Simulation summary

Calculations on an In atom (bonded to 5 O; 3.94 Å from the defect) at an O vacancy (charge 0; the missing O was bonded to 2 In and 1 Ga; nearest metals In at 1.7 Å, In at 1.9 Å, Ga at 2.0 Å, In at 3.6 Å and In at 3.8 Å) in amorphous In-Ga oxide (In:Ga = 2:1) with r2SCAN meta-GGA (remark: such values missed their lab check, which had only other elements; a learned potential made the glass) yield a ¹¹⁵In quadrupolar coupling constant C_Q of 322 MHz and a quadrupolar asymmetry parameter η_Q of 0.82.
With r2SCAN with semicore states, we obtain for an In atom (bonded to 6 O at 2.05 to 2.65 Å) in a-InGaO (In:Ga = 1:5) (defect-free, melt-quenched sample 5) (remark: such values missed their lab check, which had only other elements; a learned potential made the glass) a ¹¹⁵In quadrupolar coupling constant C_Q of 420 MHz.
With LAK on r2SCAN geometries, we obtain for an In atom (bonded to 6 O at 2.14 to 2.28 Å) in a-InZnO (In:Zn = 1:1) (defect-free, melt-quenched sample 7) (remark: such values missed their lab check, which had only other elements; a learned potential made the glass) a ¹¹⁵In quadrupolar coupling constant C_Q of 123 MHz.
Calculations on an In atom (bonded to 6 O at 2.08 to 2.50 Å) in amorphous oxide with a metal composition of In:Ga:Zn = 3:2:1 (defect-free, melt-quenched sample 6) with LAK on r2SCAN geometries (remark: such values missed their lab check, which had only other elements; a learned potential made the glass) yield a ¹¹⁵In quadrupolar coupling constant C_Q of 250 MHz.
Calculations on an In atom (neighbours O at 2.06, 2.09, 2.15 and 2.19 Å; H at 1.84 Å; nearest metal Zn at 3.15 Å; 1.84 Å from the defect) at an O vacancy holding two H (charge 0; as two H on metals; the missing O was bonded to 2 In and 2 Zn; nearest metals In at 2.1 Å, Zn at 2.3 Å, In at 2.4 Å, Zn at 2.6 Å and Zn at 3.7 Å) in amorphous oxide with a metal composition of In:Ga:Zn = 5:1:3 with r2SCAN meta-GGA (remark: such values missed their lab check, which had only other elements; a learned potential made the glass) yield a ¹¹⁵In quadrupolar coupling constant C_Q of -209 MHz and a quadrupolar asymmetry parameter η_Q of 0.60.
Calculations on an In atom (bonded to 6 O; 3.71 Å from the defect) at interstitial H (charge -1; as H on metal; nearest metals In at 1.8 Å, Ga at 2.3 Å, In at 2.9 Å, In at 2.9 Å and In at 3.7 Å) in amorphous In-Ga-Zn oxide (In:Ga:Zn = 10:1:1) with HSE06 on r2SCAN geometries (remark: such values missed their lab check, which had only other elements; a learned potential made the glass; usually not the lowest form at this charge) yield a ¹¹⁵In quadrupolar coupling constant C_Q of 404 MHz.
Calculations on an In atom (bonded to 6 O; 3.63 Å from the defect) at an O vacancy (charge +2; the missing O was bonded to 1 In and 2 Zn; nearest metals In at 2.2 Å, Zn at 2.7 Å, Zn at 2.8 Å, Zn at 2.8 Å and Zn at 3.0 Å) in amorphous oxide with a metal composition of In:Ga:Zn = 5:1:6 with r2SCAN meta-GGA (remark: such values missed their lab check, which had only other elements; a learned potential made the glass; includes a lasting rearrangement of the glass) yield a ¹¹⁵In quadrupolar coupling constant C_Q of 125 MHz and a quadrupolar asymmetry parameter η_Q of 0.87.
Calculations on an In atom (bonded to 5 O; to 6 O without the defect; 2.73 Å from the defect) at interstitial H (charge +1; as a hydroxyl; nearest metals In at 2.6 Å, In at 2.7 Å, In at 2.8 Å, In at 2.9 Å and In at 3.0 Å) in a-InZnO (In:Zn = 5:1) with r2SCAN meta-GGA (remark: such values missed their lab check, which had only other elements; a learned potential made the glass) yield a ¹¹⁵In quadrupolar coupling constant C_Q of -165 MHz and a quadrupolar asymmetry parameter η_Q of 0.19.
Calculations on an In atom (bonded to 6 O at 2.04 to 2.33 Å) in a-InGaO (In:Ga = 3:1) (defect-free, melt-quenched sample 6) with r2SCAN with semicore states (remark: such values missed their lab check, which had only other elements; a learned potential made the glass; the sign means little, as η is near 1) yield a ¹¹⁵In quadrupolar coupling constant C_Q of 256 MHz.
Calculations on an In atom (bonded to 5 O; 3.33 Å from the defect) at an O vacancy (charge 0; the missing O was bonded to 1 In and 2 Ga; nearest metals In at 1.3 Å, Ga at 1.8 Å, Ga at 2.4 Å, In at 3.3 Å and Zn at 3.5 Å) in amorphous oxide with a metal composition of In:Ga:Zn = 2:3:1 with HSE06 on r2SCAN geometries (remark: such values missed their lab check, which had only other elements; a learned potential made the glass; the sign means little, as η is near 1) yield a ¹¹⁵In quadrupolar coupling constant C_Q of 199 MHz.
Calculations on an In atom (bonded to 6 O; 3.39 Å from the defect) at an O vacancy with one H 3.5 Å away (charge -1; as H on metal; the missing O was bonded to 1 In and 2 Ga; the metals nearest to the vacant site are In at 1.5 Å, Ga at 1.7 Å, In at 2.6 Å, Ga at 2.9 Å and Ga at 3.2 Å) in amorphous oxide with a metal composition of In:Ga:Zn = 1:2:1 with r2SCAN meta-GGA (remark: such values missed their lab check, which had only other elements; a learned potential made the glass; metals trap two of the electrons, and in HSE06 such forms are almost never as stable as charge +1) yield a ¹¹⁵In quadrupolar coupling constant C_Q of 238 MHz and a quadrupolar asymmetry parameter η_Q of 0.68.
Calculations on an In atom (with a share of the trapped electrons; neighbours O at 2.07, 2.22 and 2.28 Å; nearest metal Zn at 3.05 Å; 2.08 Å from the defect) at an O vacancy holding one H (charge -1; as H on metal; the missing O was bonded to 3 In and 1 Zn; nearest metals In at 2.1 Å, In at 2.1 Å, In at 2.4 Å, Zn at 2.4 Å and Zn at 3.0 Å) in non-crystalline InGaZnO4 with LAK on r2SCAN geometries (remark: such values missed their lab check, which had only other elements; a learned potential made the glass; it may ionize in a larger cell; metals trap two of the electrons, and in HSE06 such forms are almost never as stable as charge +1) yield a ¹¹⁵In quadrupolar coupling constant C_Q of -369 MHz and a quadrupolar asymmetry parameter η_Q of 0.35.
Calculations on an In atom (bonded to 5 O and 1 H; to 6 O without the defect; 2.10 Å from the defect) at an O vacancy holding two H (charge 0; as two H on metals; the missing O was bonded to 1 In and 3 Zn; nearest metals Zn at 1.9 Å, Zn at 2.0 Å, In at 2.1 Å, Zn at 2.7 Å and Zn at 2.9 Å) in a-InZnO (In:Zn = 1:2) with r2SCAN meta-GGA (remark: such values missed their lab check, which had only other elements; a learned potential made the glass) yield a ¹¹⁵In quadrupolar coupling constant C_Q of 147 MHz and a quadrupolar asymmetry parameter η_Q of 0.54.
With HSE06 on r2SCAN geometries, we obtain for an In atom (bonded to 6 O; 2.46 Å from the defect) at interstitial H (charge +1; as a hydroxyl; nearest metals Zn at 2.4 Å, In at 2.5 Å, Zn at 2.5 Å, In at 2.6 Å and Zn at 3.0 Å) in amorphous In-Zn oxide (In:Zn = 1:3) (remark: such values missed their lab check, which had only other elements; a learned potential made the glass) a ¹¹⁵In quadrupolar coupling constant C_Q of 236 MHz.
Calculations on an In atom (bonded to 5 O at 2.06 to 2.60 Å) in a-InGaO (In:Ga = 1:2) (defect-free, melt-quenched sample 4) with LAK on r2SCAN geometries (remark: such values missed their lab check, which had only other elements; a learned potential made the glass) yield a ¹¹⁵In quadrupolar coupling constant C_Q of -186 MHz.
Calculations on an In atom (bonded to 6 O at 2.08 to 2.32 Å) in a-InZnO (In:Zn = 2:1) (defect-free, melt-quenched sample 8) with r2SCAN with semicore states (remark: such values missed their lab check, which had only other elements; a learned potential made the glass) yield a ¹¹⁵In quadrupolar coupling constant C_Q of -96 MHz.
With LAK on r2SCAN geometries, we obtain for an In atom (bonded to 5 O; 3.30 Å from the defect) at an O vacancy holding two H (charge 0; as two H on metals; the missing O was bonded to 4 In; nearest metals In at 2.1 Å, In at 2.2 Å, In at 2.4 Å, In at 2.9 Å and In at 3.9 Å) in non-crystalline In2O3 (remark: such values missed their lab check, which had only other elements; a learned potential made the glass) a ¹¹⁵In quadrupolar coupling constant C_Q of -119 MHz.
Calculations on an In atom (bonded to 5 O; to 6 O without the defect; 2.15 Å from the defect) at an O vacancy (charge +2; the missing O was bonded to 1 In, 2 Ga and 1 Zn; nearest metals In at 2.1 Å, Zn at 2.3 Å, Ga at 2.4 Å, Ga at 2.4 Å and In at 2.8 Å) in amorphous oxide with a metal composition of In:Ga:Zn = 1:3:2 with LAK on r2SCAN geometries (remark: such values missed their lab check, which had only other elements; a learned potential made the glass) yield a ¹¹⁵In quadrupolar coupling constant C_Q of 227 MHz.
With HSE06 on r2SCAN geometries, we obtain for an In atom (bonded to 6 O; 3.55 Å from the defect) at interstitial H (charge +1; as a hydroxyl; nearest metals In at 2.7 Å, In at 2.7 Å, In at 2.8 Å, Ga at 3.0 Å and Ga at 3.4 Å) in a-InGaO (In:Ga = 1:1) (remark: such values missed their lab check, which had only other elements; a learned potential made the glass) a ¹¹⁵In quadrupolar coupling constant C_Q of -417 MHz.
Calculations on an In atom (bonded to 6 O; 3.91 Å from the defect) at an O vacancy holding two H (charge +2; as one H on metal and a hydroxyl; the missing O was bonded to 4 In; nearest metals In at 2.1 Å, In at 2.3 Å, In at 2.5 Å, In at 2.6 Å and Ga at 3.3 Å) in amorphous oxide with a metal composition of In:Ga:Zn = 4:1:1 with r2SCAN meta-GGA (remark: such values missed their lab check, which had only other elements; a learned potential made the glass) yield a ¹¹⁵In quadrupolar coupling constant C_Q of -214 MHz and a quadrupolar asymmetry parameter η_Q of 0.49.
Calculations on an In atom (bonded to 6 O; to 5 O without the defect; 3.57 Å from the defect) at an O vacancy holding two H (charge 0; as two H on metals; the missing O was bonded to 1 In, 1 Ga and 1 Zn; nearest metals Ga at 1.7 Å, Zn at 2.1 Å, In at 2.2 Å, Zn at 3.4 Å and Ga at 3.5 Å) in amorphous In-Ga-Zn oxide (In:Ga:Zn = 2:1:2) with r2SCAN meta-GGA (remark: such values missed their lab check, which had only other elements; a learned potential made the glass) yield a ¹¹⁵In quadrupolar coupling constant C_Q of 196 MHz and a quadrupolar asymmetry parameter η_Q of 0.50.
With r2SCAN meta-GGA, we obtain for an In atom (bonded to 5 O; 2.29 Å from the defect) at an O vacancy holding one H (charge +1; as H on metal; the missing O was bonded to 4 In; nearest metals In at 2.1 Å, In at 2.3 Å, In at 2.3 Å, In at 2.5 Å and In at 3.1 Å) in amorphous oxide with a metal composition of In:Ga:Zn = 3:1:1 (remark: such values missed their lab check, which had only other elements; a learned potential made the glass) a ¹¹⁵In quadrupolar coupling constant C_Q of -297 MHz and a quadrupolar asymmetry parameter η_Q of 0.56.
Calculations on an In atom (bonded to 5 O at 2.02 to 2.20 Å) in amorphous oxide with a metal composition of In:Ga:Zn = 2:1:3 (defect-free, melt-quenched sample 5) with LAK on r2SCAN geometries (remark: such values missed their lab check, which had only other elements; a learned potential made the glass) yield a ¹¹⁵In quadrupolar coupling constant C_Q of -120 MHz.
Calculations on an In atom (bonded to 5 O; 3.40 Å from the defect) at interstitial H (charge +1; as a hydroxyl; nearest metals Zn at 2.3 Å, Ga at 2.5 Å, Ga at 2.6 Å, Zn at 2.7 Å and Ga at 3.1 Å) in amorphous oxide with a metal composition of In:Ga:Zn = 1:3:6 with HSE06 on r2SCAN geometries (remark: such values missed their lab check, which had only other elements; a learned potential made the glass) yield a ¹¹⁵In quadrupolar coupling constant C_Q of 168 MHz.
Calculations on an In atom (bonded to 5 O; 3.97 Å from the defect) at an O vacancy holding two H (charge 0; as two H on metals; the missing O was bonded to 4 In; nearest metals In at 2.1 Å, In at 2.2 Å, In at 2.5 Å, In at 2.5 Å and Ga at 3.6 Å) in amorphous oxide with a metal composition of In:Ga:Zn = 3:1:2 with HSE06 on r2SCAN geometries (remark: such values missed their lab check, which had only other elements; a learned potential made the glass) yield a ¹¹⁵In quadrupolar coupling constant C_Q of -224 MHz.
With r2SCAN meta-GGA, we obtain for an In atom (bonded to 6 O; 3.84 Å from the defect) at an O vacancy with one H 2.5 Å away (charge +1; as H on metal; the missing O was bonded to 3 Ga; the metals nearest to the vacant site are Ga at 1.8 Å, Ga at 2.2 Å, Ga at 2.3 Å, Zn at 2.8 Å and Ga at 3.1 Å) in amorphous oxide with a metal composition of In:Ga:Zn = 1:4:1 (remark: such values missed their lab check, which had only other elements; a learned potential made the glass) a ¹¹⁵In quadrupolar coupling constant C_Q of -127 MHz and a quadrupolar asymmetry parameter η_Q of 0.09.